{"compound": "InSbSe3", "space_group": "Pnma", "system": "(102) surface, ending in Se over InSbSe, from the bulk band edges", "method": "HSE", "electron affinity [eV]": 4.47}
{"compound": "monoclinic BaBiO3", "space_group": "C2/m, #12", "system": "(111) slab, terminated by O over O and O, from the bulk band edges", "method": "HSE", "electron affinity [eV]": 4.33}
{"compound": "cubic FeF3", "space_group": "Pm-3m, #221", "system": "(111) slab, terminated by a half layer of F over Fe, from the bulk band edges", "method": "HSE", "electron affinity [eV]": 6.66}
{"compound": "lanthanum phosphide LaP5", "space_group": "P21/m, #11", "system": "(011) slab, terminated by P over P, P and P, from the bulk band edges", "method": "r²SCAN", "electron affinity [eV]": 4.49}
{"compound": "strontium gallium arsenide Sr3Ga2As4", "space_group": "C2/c, #15", "system": "(110) slab, terminated by a half layer of Sr over As, from the bulk band edges", "method": "HSE", "electron affinity [eV]": 1.82}
{"compound": "yttrium titanium vanadium oxide Y2TiVO6", "space_group": "P21/c, #14", "system": "(010) slab, terminated by O over O and Y, from the bulk band edges", "method": "r²SCAN+U", "electron affinity [eV]": 2.78}
{"compound": "cadmium thallium antimonide Cd3Tl2Sb3", "space_group": "C2/m, #12", "system": "(20-1) slab, terminated by Tl over Cd, from the bulk band edges", "method": "r²SCAN+rVV10", "electron affinity [eV]": 3.95}
{"compound": "strontium titanium oxide SrTiO3", "space_group": "P4mm, #99", "system": "(100) slab, terminated by a half layer of TiO2 over SrO, from the bulk band edges", "method": "r²SCAN", "electron affinity [eV]": 3.51, "expt.": "SrTiO3 (Pm-3m): electron affinity = 3.9 eV"}